Calculated properties

## Ca2PdGe3(11-20) surface (P6/mmm), terminated by CaPdGe over CaGe2 and, on the other side, terminated by CaGe2 over CaPdGe
DFT (r2SCAN) results
mean surface energy: 1.13 J/m²
mean tensile surface stress averaged over directions: 0.7 N/m

## Hf5Te4 (I4/m)
DFT (r2SCAN) results
nearest neighbours (Hf–Te): 2.91 Å

## Ruddlesden-Popper Sr2TiO4 (I4/mmm), neutral O vacancy, site 4e at 0 0 0.16, O-rich
DFT (r2SCAN) results
formation energy: 5.51 eV

## ZrTaC2 (R-3m)
DFT (r2SCAN) results
nearest neighbours (Ta–C): 2.25 Å
nearest neighbours (Zr–C): 2.33 Å

## La3SnO6(10-11) surface (R-3), terminated by half a plane of Sn over O, from the bulk band edges
DFT (r2SCAN) results
electron affinity: 1.31 eV

## NaLaGa4S8 (Fddd), substitutional Si on the Ga site (Si_Ga), 32h site at (0.12, 0.26, 0.75)
r²SCAN with HSE06 band edges results
remark: further charges may be stable
unpaired electrons (charge +1): 0.00
unpaired electrons (charge 0): 1

## PtSeS (P2_1/m)
r²SCAN+rVV10 results
computed layer band gap: 1.72 eV
computed layer least direct gap: 1.93 eV
computed layer band gap with spin-orbit coupling: 1.69 eV

## rutile titania (P4_2/mnm), substitutional F on the O site paired with substitutional F on the O site (F_O–F_O)
hybrid DFT (HSE06) results
remark: sensitive to the host's soft mode
transition level above valence band (+2/0): 3.13 eV
transition level below conduction band (+2/0): 0.26 eV

## InGaZnO4 (P2/m), Al on Zn's site next to a vacancy of Ga, an ordered alloy
hybrid DFT (HSE06) results
remark: Al_Zn–v_Ga(-2) can rearrange into a lower defect; Al_Zn–v_Ga can rearrange into a lower defect; shallow levels aren't counted
lowest stable charge: -2 e

## fluorite calcium fluoride, substitutional O on the F site (O_F)
hybrid DFT (HSE06) results
remark: the host may rearrange around O_F(+1)
net spin moment (charge +1): 0 μB

## tungsten diselenide (P6_3/mmc), C interstitial migration, bulk 2H, neutral charge state
hybrid DFT (HSE06) results
migration barrier (within the (0 0 1) plane): 1.82 eV

## Bi(HSeO3)(SeO3) (Cmc2_1), (0 1 0) facet, terminated by O over H, from the bulk band edges
hybrid DFT (HSE06) results
electron affinity: 2.60 eV

## Ni2Ga(0001) surface (P6_3/mmc), terminated by NiGa over Ni
DFT (r2SCAN) results
work function: 4.68 eV

## Ba3CoRu2O9(0 0 1) surface (Cmcm), terminated by half a plane of Co over BaO3
r²SCAN+U results
outer atoms move out from slab middle (Co): -0.57 Å

## WMo3S8 (P-6m2), neutral Mo vacancy, site 1b at 0 0 0.5, Mo-rich
r²SCAN+rVV10 results
formation energy: 7.42 eV

## Ba8Al10O5(BO3)12 (P-1), B vacancy, site 2i at 0.07 0.43 0.33
r²SCAN with HSE06 band edges results
remark: further charges may be stable
zero phonon line (hole capture at charge -2): 3.20 eV
relaxation energy (hole capture at charge -2): 2.40 eV

## ν-samarium borate, substitutional N on the O site (N_O), 2i site, fractional coordinates 0.38, 0.83, 0.8, growth regime where this defect forms most readily
r²SCAN with HSE06 band edges results
formation energy with Fermi level in mid gap: 1.43 eV

## hafnium dioxide (Pca2_1), hafnium–oxygen divacancy (V_Hf–V_O)
hybrid DFT (HSE06) results
remark: the host may rearrange around v_Hf–v_O(0)
metastable transition level above valence band (0/-1): 1.59 eV
metastable transition level below conduction band (0/-1): 4.49 eV

## Li8Nb2O9 (P-1), substitutional Co on the Li site (Co_Li), 2i site, fractional coordinates 0.29, 0.63, 0.05, growth regime where this defect forms most readily
r²SCAN with HSE06 band edges results
remark: further charges may be stable
formation energy with Fermi level in mid gap: 0.24 eV

## tetragonal barium titanium oxide (P4mm), Cr at an interstitial site (Cr_i)
DD-RSH-CAM results
remark: By its imaginary polar vibration the perfect crystal would distort at 0 K, and these numbers are for the undistorted form
emission width at 300 K (electron capture at charge +3): 0.74 eV

## BaNi2Si2(1 1 0) surface (Cmcm), terminated by 2 Si over BaNi2
DFT (r2SCAN) results
outer atoms move out from slab middle (Si): -0.01 Å

## sapphire (aluminium oxide), substitutional Ge on the Al site paired with substitutional Mg on the Al site (Ge_Al–Mg_Al)
DFT (r2SCAN) results
remark: some electrons of Ge_Al–Mg_Al(-3) may be the host's own
transition level above valence band (-2/-3): 7.26 eV

## Eu2Cu(SO4)2(TeO3)2(0 0 1) surface (P-1), terminated by half a plane of Cu over O
DFT (r2SCAN) results
moment within spheres of topmost atoms (Cu): 0.59 μB
moment within spheres of topmost atoms (Eu): 6.04 μB

## type-I clathrate Ba4Au3Si20(1 0 0) surface, terminated by 2 Si over 4 Si and, on the other side, terminated by 2 Si over BaAu and 4 Si
DFT (r2SCAN) results
mean surface energy: 1.11 J/m²
mean tensile surface stress averaged over directions: -0.1 N/m